Computed values

formula & symmetry & case & functional & remark & result \\
\hline
Ta$_2$WN$_3$(11$\bar{2}$0) surface & P$\bar{6}$m2 & slab thickness = 7.3 Å & GGA-PBEsol & - & electronic DOS in a window of about ±0.2 eV centered on the Fermi energy 0.400 states/eV per atom \\
hexagonal UPt$_3$(0001) surface & - & slab thickness = 9.9 Å & DFT-LDA & - & electronic DOS in a window of about ±0.2 eV centered on the Fermi energy 1.957 states/eV per atom; spin polarization P close to the Fermi level 76.73 %; maximum local spin moment 1.563 μ_B \\
TiAgAl$_2$(100) surface & I$\bar{4}$m2 & slab thickness = 3.9 Å & HSE & - & electronic DOS in a window of about ±0.2 eV centered on the Fermi energy 0.766 states/eV per atom \\
NiCu$_2$Sn$_4$(001) surface & C2/m & slab thickness = 5.1 Å & r²SCAN+rVV10 & doubtful & electronic DOS in a window of about ±0.2 eV centered on the Fermi energy 0.327 states/eV per atom \\
Ag$_3$Cd$_2$BiO$_6$(010) surface & C2/m & slab thickness = 10.1 Å & WC & - & electronic DOS in a window of about ±0.2 eV centered on the Fermi energy 0.268 states/eV per atom \\
Sc2PdAg & Fm-3m & (110) surface, 9.4 Å film & r²SCAN+rVV10+SOC & - & electronic DOS in a window of about ±0.2 eV centered on the Fermi energy 0.857 states/eV per atom \\
La$_2$Rh$_2$In(100) surface & P4/mbm & slab thickness = 11.4 Å & r²SCAN+SOC & - & electronic DOS in a window of about ±0.2 eV centered on the Fermi energy 0.565 states/eV per atom \\
Zr$_4$FeAg(101) surface & P4/mcc & slab thickness = 8.4 Å & GGA-PBEsol & - & electronic DOS in a window of about ±0.2 eV centered on the Fermi energy 1.115 states/eV per atom \\
ZrTaSnSe6 & Cm & sheet, 2 layers & TM & - & electronic DOS in a window of about ±0.2 eV centered on the Fermi energy 0.253 states/eV per atom \\
ScAu5 & - & (010) film, about 8 Å thick, with Ni for the outermost Au & r²SCAN & - & electronic DOS in a window of about ±0.2 eV centered on the Fermi energy 0.681 states/eV per atom; spin polarization P close to the Fermi level -23.08 %; maximum local spin moment 0.758 μ_B \\
Pd & R-3m & (0001) surface, 20.4 Å film & WC & - & electronic DOS in a window of about ±0.2 eV centered on the Fermi energy 2.316 states/eV per atom \\
Ta7Cr6 & - & (10-11) film, about 8 Å thick & HSE & - & electronic DOS in a window of about ±0.2 eV centered on the Fermi energy 0.699 states/eV per atom \\
Ti$_2$Ag(100) surface & I4/mmm & slab thickness = 4.4 Å & r²SCAN & - & electronic DOS in a window of about ±0.2 eV centered on the Fermi energy 1.478 states/eV per atom \\
BaAg$_2$Al & - & (11$\bar{2}$0) surface slab, thickness ≈ 11 Å, indices referred to the ordered cell, Cu substituted for the outermost Ag & r²SCAN & - & electronic DOS in a window of about ±0.2 eV centered on the Fermi energy 0.696 states/eV per atom \\
W$_8$Ru(110) surface & I4/mmm & slab thickness = 13.3 Å & SCAN+rVV10 & - & electronic DOS in a window of about ±0.2 eV centered on the Fermi energy 0.830 states/eV per atom \\
PdAu4Ag4 & I4/mmm & - & HSE & - & electronic DOS in a window of about ±0.2 eV centered on the Fermi energy 0.206 states/eV per atom \\
CoAuCu$_4$Sn$_6$(100) surface & C2/m & slab thickness = 18.7 Å & r²SCAN & - & electronic DOS in a window of about ±0.2 eV centered on the Fermi energy 0.467 states/eV per atom \\
LaIrSn3 & I4mm & - & r²SCAN & - & electronic DOS in a window of about ±0.2 eV centered on the Fermi energy 0.314 states/eV per atom \\
CaIrB(110) surface & C2/m & slab thickness = 10.9 Å & DFT-LDA & - & electronic DOS in a window of about ±0.2 eV centered on the Fermi energy 0.310 states/eV per atom \\
Ti$_2$Sn(001) surface & Cmcm & slab thickness = 6.6 Å & HSE & - & electronic DOS in a window of about ±0.2 eV centered on the Fermi energy 1.001 states/eV per atom \\
PdNi$_3$B$_2$ & Fmm2 & - & SCAN+rVV10 & - & electronic DOS in a window of about ±0.2 eV centered on the Fermi energy 0.544 states/eV per atom \\
CaScTiPt$_2$ & I$\bar{4}$m2 & - & HSE & - & electronic DOS in a window of about ±0.2 eV centered on the Fermi energy 0.660 states/eV per atom \\
Pd$_2$Se$_3$(010) surface & Pbcn & slab thickness = 13.0 Å & GGA-PBEsol & - & electronic DOS in a window of about ±0.2 eV centered on the Fermi energy 0.570 states/eV per atom \\
CrTi$_2$ZrN$_4$(11$\bar{2}$0) surface & R3m & slab thickness = 4.6 Å & BLYP & - & electronic DOS in a window of about ±0.2 eV centered on the Fermi energy 0.478 states/eV per atom; spin polarization P close to the Fermi level 0.70 %; maximum local spin moment 1.473 μ_B \\